Calculated properties

reaction between adsorbed cyclo[C(C(C)(CH2))CHCHC(CH2)CHCH] and adsorbed O that yields adsorbed cyclo[C(C(C)(CH))CHCHC(CH2)CHCH] and OH on Ru(0001) | r2SCAN+rVV10//rev-vdW-DF2 (remark: the same calculation in rev-vdW-DF2 missed its lab check) | E_TS − E_IS, with the reactants adsorbed separately as the initial state: 1.85 eV
step in which adsorbed MoF6 and adsorbed B react to give adsorbed MoF5 and adsorbed BF on Mo(111) | rev-vdW-DF2 (remark: this method missed its lab check; the path may rise further; only an estimate, as no saddle converged) | E_TS − E_IS, with the reactants adsorbed separately as the initial state: 0.39 eV